Calculated properties

Mo-on-Mo(111) thermal ALD (precursor: Mo(C3H5)(C5H5)(CO)2, first co-reactant: O2, second co-reactant: H2), doses: 10 Pa for 2 s then 100 Pa for 10 s then 100 Pa for 10 s, with 5 s purges by a mean-field microkinetic model on r²SCAN+rVV10//rev-vdW-DF2 (worse than guessing on published processes) (remark: this model missed its lab check; the precursor already loosens a ligand as it lands; the model has no sink for the precursor's carbon, so any that stays limits growth; saturation is unsure, as dense layers rebuild the surface) → lowest temperature of the ALD window (scanned from 50 to 400 °C) 350 °C
MoF6/SiH4 thermal ALD of MoSi2 on Mo/Si-terminated tetragonal MoSi2(110), doses: 10 Pa for 2 s then 100 Pa for 10 s, with 5 s purges by a mean-field microkinetic model on r²SCAN+rVV10//rev-vdW-DF2 (worse than guessing on published processes) (remark: this model missed its lab check; some by-products' volatility is assumed; saturation is unsure, as dense layers rebuild the surface; a dose's limit may be the assumed depth at some temperatures) → lowest temperature of the ALD window (scanned from 50 to 400 °C) 250 °C, highest temperature of the ALD window (scanned from 50 to 400 °C) 400 °C
Ru growth on Ru(10-11) by thermal ALD with successive exposures to Ru(C6H6)(cyclohexa-1,3-diene), O3 and H2, doses: 10 Pa for 2 s then 100 Pa for 10 s then 100 Pa for 10 s, with 5 s purges, chd: 1,3-cyclohexadiene by a mean-field microkinetic model on r²SCAN+rVV10//rev-vdW-DF2 (worse than guessing on published processes) (remark: this model missed its lab check; the model has no sink for the precursor's carbon, so any that stays limits growth; saturation is unsure, as dense layers rebuild the surface; the window has gaps; near this end, growth that counts as self-limited may still rise with the dose) → lowest temperature of the ALD window (scanned from 50 to 400 °C) 125 °C
thermal atomic layer deposition of Cu on Cu(111) using [CuI]3, O2 and NH3, pulsed in that order, doses: 10 Pa for 2 s then 100 Pa for 10 s then 100 Pa for 10 s, with 5 s purges by a mean-field microkinetic model on rev-vdW-DF2 (worse than guessing on published processes) (remark: this model missed its lab check; growth may be false or begin too cold, as the functionals may put it too far downhill; saturation is unsure, as dense layers rebuild the surface; the film may be impure; by-products leave only because the model's crowding weakens their binding) → lowest temperature of the ALD window (scanned from 50 to 400 °C) 250 °C, highest temperature of the ALD window (scanned from 50 to 400 °C) 375 °C
thermal atomic layer deposition of Rh on the (211) face of rhodium from (η4-buta-1,3-diene)(η5-cyclopentadienyl)rhodium(I) followed first by O2 and then by H2, doses: 10 Pa for 2 s then 100 Pa for 10 s then 100 Pa for 10 s, with 5 s purges by a mean-field microkinetic model on r²SCAN+rVV10//rev-vdW-DF2 (worse than guessing on published processes) (remark: this model missed its lab check; every site acts as a step edge in the model; the precursor already loosens a ligand as it lands; the model has no sink for the precursor's carbon, so any that stays limits growth; saturation is unsure, as dense layers rebuild the surface; the slab's lower magnetic state isn't used) → lowest temperature of the ALD window (scanned from 50 to 400 °C) 150 °C
thermal ALD of Ir on Ir(211) from Ir(hfac)(CO)2, then O3, doses: 10 Pa for 2 s then 100 Pa for 10 s, with 5 s purges, hfac: hexafluoroacetylacetonate by a mean-field microkinetic model on r²SCAN+rVV10//rev-vdW-DF2 (worse than guessing on published processes) (remark: this model missed its lab check; every site acts as a step edge in the model; the precursor already loosens a ligand as it lands; the model has no sink for the precursor's carbon, so any that stays limits growth; crowding rests on a rough rule; saturation is unsure, as dense layers rebuild the surface) → lowest temperature of the ALD window (scanned from 50 to 400 °C) 400 °C
thermal ALD of Ni on Ni(111) from Ni(CH2CHCH2)Cp, then O2, then NH3, doses: 10 Pa for 2 s then 100 Pa for 10 s then 100 Pa for 10 s, with 5 s purges by a mean-field microkinetic model on rev-vdW-DF2 (worse than guessing on published processes) (remark: this model missed its lab check; may miss an oxide, with no Hubbard U; the model has no sink for the precursor's carbon, so any that stays limits growth; saturation is unsure, as dense layers rebuild the surface; the precursor may go on decomposing, so the real window may end far lower; the film may be impure) → lowest temperature of the ALD window (scanned from 50 to 400 °C) 225 °C